Sc2In2GaN5 (#71), Ti_Sc, on 1 of 6 sublattice sites by r²SCAN → total spin moment per cell 0.958 Bohr magnetons, largest local spin magnetic moment μ_spin 0.512 Bohr magnetons
Pd2AuCu2 (#12) by PBEsol → density of states within about 0.2 eV of the Fermi energy 0.354 states/eV per atom, GH 46.75 GPa, VRH-averaged elastic modulus E 129.2 GPa, ν_VRH 0.382, longitudinal sound velocity vl (polycrystalline) 4.366 km s⁻¹, transverse elastic wave velocity in the polycrystal 1.905 km s⁻¹
Mg2La2Sb2N (#139), (100) surface plane, 9.1 Å thin film by LDA (remark: doubtful: it includes the strain energy of another functional's geometry) → surface energy σ 1.12 J/m²
Nb6WZn (#139) by v2-sregTM → density of states within about 0.4 eV of the Fermi energy 1.004 states/eV per atom
MnPd14Au (#123) by HSE06 → density of states within about 0.4 eV of the Fermi energy 0.568 states/eV per atom, spin polarization near the Fermi level -62.30 %, largest local spin magnetic moment μ_spin 4.478 Bohr magnetons
cubic perovskite SrFeO3 (#221), Ru_Sr, on 1 of 8 sublattice sites by r²SCAN (remark: doubtful: the result may have an error that comes from the set-up or the analysis) → avg. dopant–NN distance (12 neighbors) 2.548 Å
InAl2 (#164), Cd_Al, on 1 of 18 sublattice sites by SCAN → density of states within about 0.4 eV of the Fermi energy 0.393 states/eV per atom
BaIrRhB2 (#119), (100) surface plane, 5.8 Å thin film by PBEsol → density of states within about 0.2 eV of the Fermi energy 0.497 states/eV per atom